Within HSE06 hybrid DFT, cadmium tellurate (No. 13) is found to have a calculated direct band gap of 2.72 eV.

Within G₀W₀@r²SCAN (with r²SCAN's spin-orbit coupling added), Ba2MgPoO6 (Fm-3m) is found to have a smallest direct bandgap in single-shot GW (G₀W₀) with spin–orbit effects of 2.57 eV and a calculated Eg,dir − Eg (G0W0+SOC) of 0.00 eV.

Within r2SCAN meta-GGA, Ba3VO3(BO3) (P21) is found to have an atomic volume of 16.3 A^3/atom.

Within r2SCAN meta-GGA, iron(III) sulfide (No. 81) is found to have a largest site-resolved magnetic moment of 3.20 Bohr magnetons and a saturation magnetic polarisation Js of 0.00 T.

Within r²SCAN+D4, AgScTh2Se6 (No. 14) is found to have an atomic volume of 24.8 A^3/atom.

BaNiS2 (P4/nmm) was studied in r2SCAN meta-GGA, where its magnetic moment per atom equals 0.00 μB/atom.

Within r2SCAN meta-GGA, La3MgN (No. 221) is found to have a density of 5.43 g/cc, a cohesive energy (E_coh) of 4.37 eV atom⁻¹ and a density of states at the Fermi energy of 0.86 per eV per atom.

CeCo2Ni3 (No. 191) (no spin) was studied in r2SCAN meta-GGA, where its density equals 9.16 g/cc, its cohesive energy (E_coh) equals 4.60 eV atom⁻¹ and its density of states at the Fermi energy equals 1.618 per eV per atom.

vaterite-type dysprosium borate (No. 15) was studied in r²SCAN+rVV10 (remark: 4f moments left out), where its magnetic moment per atom equals 0.00 μB/atom.

CsTl2HgCl5 (No. 140) was studied in DFT (PBE), where its formation energy per atom equals -1.15 eV atom⁻¹.

Within DFT (PBE), RbLuSe2 (No. 166) is found to have a density of 5.79 g/cc, a formation energy ΔEcp relative to the most competing phases of -152 meV per atom and a cohesive energy (E_coh) of 4.23 eV atom⁻¹.

CsSbF6 (R-3) was studied in HSE06 hybrid DFT, where its calculated energy band gap equals 7.88 eV.

Within r²SCAN+rVV10, NaAgHgO2 (Cmcm) is found to have a formation energy per atom of -0.70 eV atom⁻¹.

lanthanum yttrium oxide (No. 148) was studied in r2SCAN meta-GGA, where its atomic volume equals 16.1 A^3/atom.

LuSCl (P21/c) was studied in r2SCAN meta-GGA, where its magnetic moment per atom equals 0.00 μB/atom.

Within r2SCAN meta-GGA, V3BrCl5 (No. 157) is found to have an atomic volume of 23.4 A^3/atom.